{"formula": "Fe2S9SnSr3", "sg": "P-3m1, no. 164", "xc": "HSE06 hybrid DFT", "N(E) within ~0.4 eV of E_F [states/eV per atom]": 0.347, "spin polarisation of the electronic states near the Fermi level [%]": -17.84, "largest local magnetic moment (spin contribution) [Bohr magnetons]": 3.509}
{"formula": "Nb2Au3", "sg": "I4/mmm", "xc": "PET-MAD-S 1.6 (machine-learned potential)", "average volume per atom [A^3/atom]": 17.5}
{"formula": "FeGaY", "sg": "P4/nmm, no. 129", "case": "ε_biax = +2% in the (110) plane", "xc": "GGA-PBEsol", "N(E) within ~0.2 eV of E_F [states/eV per atom]": 0.829, "energy relative to the unstrained structure [meV per atom]": 7.547, "mean in-plane stress (negative in compression) [GPa]": 3.355}
{"formula": "Cd2Hg3S2Te3", "sg": "Imm2", "case": "at 6 GPa", "xc": "HSE06 hybrid DFT", "calculated bandgap [eV]": 0.00}